Simulation summary

With mBEEF, we obtain for Hf substituting for Ca in CaSi2 [I41/amd] (1 in 10) (remark: doubtful: it includes the strain energy of another functional's geometry) an energy of substitution of 1.2 eV.
With rVV10, we obtain for ZrNiBi [Cmcm, No. 63] a formation enthalpy of -0.4 eV/atom.